Simulation summary

Calculations on a single Cu adatom on one layer of pseudomorphic Zn on Cu(100) with transition-state theory on PBEsol with r2SCAN+rVV10's prefactor (remark: not checked against measurements; the added element's arrangement is assumed; the prefactor is assumed, and may be tenfold off) yield a surface exchange rate per path for the adatom at 25 °C of 2.1e+08 s⁻¹, a surface exchange rate per path for the adatom at 100 °C of 1.5e+09 s⁻¹, a surface exchange rate per path for the adatom at 250 °C of 1.4e+10 s⁻¹ and a surface exchange rate per path for the adatom at 400 °C of 4.7e+10 s⁻¹.